An O atom (bonded to 1 In, 1 Ga and 1 Zn; 3.12 Å from the defect) at an O vacancy (charge 0; the missing O was bonded to 1 In and 3 Zn; nearest metals In at 1.6 Å, Zn at 1.8 Å, Zn at 2.2 Å, Zn at 2.6 Å and In at 3.2 Å) in non-crystalline InGaZnO4 was studied in HSE06 on r²SCAN geometries (remark: such values missed their lab check; a learned potential made the glass), where its C_Q(¹⁷O) equals 4.93 MHz.